{"compound": "Na₂LiTiF₆", "space_group": "P2₁/c", "method": "HSE06, on the structure from r2SCAN+U, of the electrons alone, at long wavelengths", "refraction index": 1.431, "Δn": 0.007}
{"compound": "Fe5(PO4)4", "space_group": "P-1", "method": "HSE06, on the structure from r2SCAN+U, of the electrons alone, at long wavelengths", "refraction index": 1.838, "Δn": 0.076}
{"compound": "pauflerite (vanadium oxysulfate)", "measured": "VO(SO4) (phase not stated): refractive index = 1.845 (at 589 nm, greatest principal value)", "method": "HSE06, on the structure from r2SCAN+rVV10, of the electrons alone, at long wavelengths", "refraction index": 1.817, "Δn": 0.181}
{"compound": "InGeTe₃", "space_group": "R-3", "method": "PBEsol, of the electrons alone, at long wavelengths", "refraction index": 4.036, "Δn": 0.637}
{"compound": "LuVO₃ perovskite", "method": "HSE06, on the structure from r2SCAN+U, of the electrons alone, at long wavelengths", "refraction index": 2.169, "Δn": 0.055}
{"compound": "Fe₉Ga₂O₁₂", "space_group": "P-1", "method": "HSE06, on the structure from r2SCAN+U, of the electrons alone, at long wavelengths", "refraction index": 2.172, "Δn": 0.067}
{"compound": "La3WO7", "space_group": "Pnma", "method": "HSE06, of the electrons alone, at long wavelengths", "refraction index": 2.198, "Δn": 0.338}
{"compound": "SrFeSbO₅", "space_group": "Pbam", "method": "HSE06, on the structure from r2SCAN, of the electrons alone, at long wavelengths", "refraction index": 1.960, "Δn": 0.188}
{"compound": "Mn₃WO₆", "space_group": "R-3", "method": "HSE06, on the structure from r2SCAN, of the electrons alone, at long wavelengths", "refraction index": 2.220, "Δn": 0.021}
{"compound": "Cu₂NiSiO₅", "space_group": "C2/m", "method": "HSE06, on the structure from r2SCAN+U, of the electrons alone, at long wavelengths", "refraction index": 1.904, "Δn": 0.087}
{"compound": "Ti₂V₄O₉", "space_group": "P-3c1", "method": "HSE06, on the structure from r2SCAN+U, of the electrons alone, at long wavelengths", "refraction index": 3.029, "Δn": 1.115}
{"compound": "Pb₃TiO₅", "space_group": "Pmmn", "method": "r2SCAN, of the electrons alone, at long wavelengths", "refraction index": 2.383, "Δn": 0.083}
{"compound": "alpha-MnMoO4", "space_group": "C2/m", "measured": "refractive index = 2.11 (mean index, strongly birefringent)", "method": "HSE06, on the structure from r2SCAN+U, of the electrons alone, at long wavelengths", "refraction index": 1.910, "Δn": 0.087}
{"compound": "tetragonal strontium molybdate(VI)", "measured": "refractive index = 1.91 (at 589 nm)", "method": "r2SCAN, of the electrons alone, at long wavelengths", "refraction index": 1.859, "Δn": 0.002}
{"compound": "inverse spinel nickel gallium oxide", "space_group": "Imma", "method": "HSE06, on the structure from r2SCAN+U, of the electrons alone, at long wavelengths", "refraction index": 1.974, "Δn": 0.016}
{"compound": "monoclinic cobalt(II) metavanadate", "method": "HSE06, on the structure from r2SCAN+U, of the electrons alone, at long wavelengths", "refraction index": 2.245, "Δn": 0.193}
{"compound": "magnesium orthovanadate", "space_group": "Cmce", "method": "r2SCAN, of the electrons alone, at long wavelengths", "refraction index": 1.886, "Δn": 0.027}
{"compound": "CsNbSBr₄", "space_group": "C2", "method": "r2SCAN, of the electrons alone, at long wavelengths", "refraction index": 1.923, "Δn": 0.024}
{"compound": "Ba₄Ta₂O₉", "space_group": "P-62m", "method": "r2SCANh, of the electrons alone, at long wavelengths", "refraction index": 1.891, "Δn": 0.087}
{"compound": "GeSiS₃", "space_group": "P2₁/c", "method": "r2SCAN, of the electrons alone, at long wavelengths", "refraction index": 2.298, "Δn": 0.376}
{"compound": "CdGaSbS", "space_group": "Pca2₁", "method": "r2SCANh, of the electrons alone, at long wavelengths", "refraction index": 2.896, "Δn": 0.258}
{"compound": "Si2ON2", "space_group": "Cmc21", "measured": "refractive index = 1.85 (sinoite, at 589 nm, greatest principal value)", "method": "PBEsol, of the electrons alone, at long wavelengths", "refraction index": 1.845, "Δn": 0.111}
{"compound": "La₃Si₆N₁₁", "space_group": "P4bm", "method": "r2SCAN, of the electrons alone, at long wavelengths", "refraction index": 2.264, "Δn": 0.074}
{"compound": "double perovskite strontium nickel molybdate", "space_group": "I4/m", "method": "HSE06, on the structure from r2SCAN+U, of the electrons alone, at long wavelengths", "refraction index": 2.174, "Δn": 0.003}